{"formula": "triclinic Cu2MnO5", "sg": "P-1", "xc": "r2SCAN+U", "electron m* at 4° relative to the a axis [mₑ]": 2.2, "electron effective mass at 22° from the b axis [mₑ]": 9.9, "m_e* at 8° from the ab-plane normal [mₑ]": 33}
{"formula": "orthorhombic copper dialuminide", "sg": "Pnma", "xc": "r2SCAN", "avg. Bader vol. (Cu) [Å3]": 23.8, "avg. Bader vol. (Al) [Å3]": 10.0}
{"formula": "RuPdZnAl", "sg": "F-43m", "xc": "r2SCAN", "ε_2^inter(0.5 eV)": 17, "ε_2^inter(0.75 eV)": 17, "ε_2^inter(1 eV)": 17, "ε_2^inter(1.25 eV)": 20, "ε_2^inter(1.5 eV)": 22, "ε_2^inter(2 eV)": 14}
{"formula": "tetragonal Sc2Mg3Zr", "sg": "P4/mmm", "xc": "r2SCAN", "formation energy from the elements [eV per atom]": 0.00}